DFT results

A substitutional silicon impurity at the boron site (Si<sub>B</sub>) in hexagonal BN (at the measured lattice, charge +1, atom: B with 3 N at 1.43 to 1.53 Å, 2.7 Å from the defect) was studied in r2SCAN ΔSCF (remark: such values missed their lab check, which had only other elements), where its B 1s core-level shift relative to the perfect crystal equals 1.59 eV, its B 1s initial-state CLS vs. defect-free bulk equals 1.72 eV and its core-hole screening component of the boron 1s XPS chemical shift vs. the defect-free crystal equals -0.13 eV.

Within PBEsol ΔSCF on r2SCAN+rVV10 geometries, a B atom (bonded to 4 H and B; one of 2 alike) of intact adsorbed B2H6 on bare monoclinic-phase HfO<sub>2</sub> (-111) substrate (coverage 0.76 per nm²) (remark: not checked against measurements; at best metastable, as a reacted form is lower) is found to have a chemical shift ΔE<sub>b</sub> of the boron 1s binding energy relative to boron bonded to 4 hydrogen atoms and to boron in B<sub>2</sub>H<sub>6</sub> vapour of -0.87 eV.

Within r2SCAN ΔSCF on r2SCAN+rVV10 geometries, a B atom (in B2H5; bonded to 4 H and B) of reacted B2H6 (split into B2H5 (on O) and H (on Ga)) on a-InGaZnO<sub>4</sub> with OH coverage of 6.9 nm⁻² (coverage 0.86 per nm²) (remark: not checked against measurements; one small patch, and a learned potential made the glass; the surface is metastable, as it has a lower form; other products may be lower) is found to have a chemical shift ΔE<sub>b</sub> of the boron 1s binding energy relative to boron bonded to 4 hydrogen atoms and to boron in B<sub>2</sub>H<sub>6</sub> vapour of -2.08 eV, an initial-state contribution to the B 1s core-level shift relative to B bonded to 4 H and B in gas-phase B<sub>2</sub>H<sub>6</sub> of -0.55 eV and a relaxation contribution to the B 1s chemical shift, referenced to boron bonded to 4 H and one B in the free B<sub>2</sub>H<sub>6</sub> molecule of -1.53 eV.

Within HSE06 ΔSCF on r2SCAN geometries, the boron–boron complex (B<sub>Si</sub>–B<sub>Si</sub>) in 4H-SiC (4H polytype, charge 0, on the Si site with 4 C at 1.89 to 1.90 Å, atom: B with 3 C at 1.63 to 1.64 Å, part of the defect) (remark: such values missed their lab check, which had only other elements) is found to have a B 1s XPS chemical shift vs. B on the Si site (q = -1) of 1.01 eV.